First-principles data

Crystal & Method & Remark & Energy per atom referenced to the Pm$\bar{3}$m structure [meV per atom] \\
\hline
bcc silicon & LAK & doubtful: it includes the strain energy of another functional's geometry & 282.2 \\